DFT results

formula & space group & system & method & energy relative to the unstrained structure [meV/atom] & avg. in-plane stress (+ = tension) [GPa] \\
\hline
PtPdSi$_2$ & Pmn2$_1$, #31 & -3% (001) biaxial strain & PET-OMat-S (machine-learned potential) & 20.02 & -6.945 \\
SnGeSi$_4$O$_{12}$ & C2, #5 & -2.4% (001) biaxial strain & PBEsol & 4.026 & -1.677 \\